Simulation summary

r²SCAN run on plutonium vanadium oxide PuV2O7 (Cmc2_1) finished: heat of formation = -2.74 eV atom⁻¹
r2SCAN+U run on manganese iron oxide Mn2FeO6 (P1) finished: net magnetic moment μ = 0.11 Bohr magnetons per atom